formula & space group & theory & result \\
\hline
Ag2 Br2 Cl2 Zn1 & Pmn2$_1$ & r2SCAN+rVV10 & m$_h$* (∥ a) 2.2 m0; hole effective mass along the b axis 4.1 m0; m$_h$* (∥ c) 8.7 m0 \\
C$_6$H$_6$AgBF$_4$N$_4$ & Pc & r2SCAN+rVV10 & m$_h$* (21° from a) 1.2 m0; hole mass 21° off the ab-plane normal 2.0 m0 \\
CmOCl & P4/nmm & r2SCAN & hole effective mass in the ab plane 2.1 m0 \\
Rb8ZrMo6O24 & C2/m & r2SCAN & hole mass 11° off [10$\bar{1}$] 42 m0 \\
CsKPdH2 & I4mm & r2SCAN & hole effective mass in the ab plane 1.4 m0 \\
C2 Cs2 Fe1 O6 & C2/m & r2SCAN+U & hole effective mass along the b axis 2.6 m0 \\
Br4 Cl2 Os1 Tl2 & C2/m & r2SCAN+rVV10 & hole effective mass along the b axis 3.2 m0; m$_h$* (9° from a) 3.5 m0; hole mass 9° off the ab-plane normal 5.3 m0 \\
CeGaBr & P-3m1 & r2SCAN+rVV10 & hole effective mass in the ab plane 2.6 m0; m$_h$* (∥ c) 4.3 m0 \\
γ-Sr$_3$WO$_6$ & - & r2SCAN & valence-band hole effective mass at an angle of 35° to c 30 m0 \\
AgGeO3 & Pmma & r2SCAN+rVV10 & hole effective mass along the b axis 2.2 m0; m$_h$* (∥ a) 4.3 m0; m$_h$* (∥ c) 19 m0 \\
Ba1 I4 Yb1 & P2/m & r2SCAN+rVV10 & hole effective mass along the b axis 48 m0 \\
Ti3Pt4As4 & I-42m & r2SCAN & hole effective mass in the ab plane 0.92 m0; m$_h$* (∥ c) 0.99 m0 \\
B2 O6 S1 & Ibam & r2SCAN & m$_h$* (∥ c) 2.1 m0; m$_h$* (∥ a) 2.7 m0; hole effective mass along the b axis 3.9 m0 \\
Cd1 Cl5 In1 Mn1 & C2/c & r2SCAN+U+rVV10 & hole mass 6° off [101] 1.4 m0; hole effective mass along the b axis 4.0 m0; m*$_h$ (∥ [10$\bar{1}$]) 15 m0 \\
Cs1 F6 Nb1 Rb1 & P$\bar{3}$1c & r2SCAN & hole effective mass in the ab plane 49 m0 \\
F2 Ge1 O1 & P2$_1$ & r2SCAN+rVV10 & m$_h$* (3° from a) 4.6 m0; hole effective mass along the b axis 18 m0; hole mass 3° off the ab-plane normal 37 m0 \\
C10H18N8S2 & C2/c & r2SCAN+rVV10 & hole mass 15° off the ab-plane normal 5.5 m0; m$_h$* (15° from a) 16 m0; hole effective mass along the b axis 21 m0 \\
Ca2 Cl7 Cs1 Rb2 & I4/mmm & r2SCAN+rVV10 & hole effective mass in the ab plane 5.9 m0; m$_h$* (∥ c) 4.0 m0 \\
As1 Bi1 K4 Na2 & P$\bar{6}$m2 & r2SCAN+rVV10 & hole effective mass in the ab plane 1.3 m0; m$_h$* (∥ c) 43 m0 \\
KTl2TiBr6 & P-1 & r2SCAN+U+rVV10 & hole mass 8° off [110] 1.6 m0; hole mass 8° off [1$\bar{1}$0] 3.1 m0; hole mass 7° off the ab-plane normal 16 m0 \\
F1 In1 & P6$_3$/m & r2SCAN+rVV10 & hole effective mass in the ab plane 1.0 m0; m$_h$* (∥ c) 0.22 m0 \\
C13H14ClN & P21 & r2SCAN+rVV10 & hole effective mass along the b axis 2.5 m0; m$_h$* (∥ a) 3.3 m0 \\
Cl6 H1 Sb1 & P$\bar{1}$ & r2SCAN+rVV10 & m$_h$* normal to the ac plane 3.4 m0; hole mass 7° off [10$\bar{1}$] 10 m0; m$_h$* (17° from a) 46 m0 \\
Tl2CdSiTe4 & I-42m & r2SCAN+rVV10 & hole effective mass in the ab plane 0.37 m0; m$_h$* (∥ c) 2.9 m0 \\